Calculated properties

## MnN (manganese mononitride) (I4/m), (110)-oriented surface, 5.3 Å thick film
DFT-HSE06 results
near-Fermi-level density of states (DOS, window half-width ≈ 0.2 eV): 0.294 states/eV per atom

## ScZrTe (P4/nmm)
DFT-HSE06 results
remark: doubtful: it includes the strain energy of another functional's geometry
E_form: -0.84 eV per atom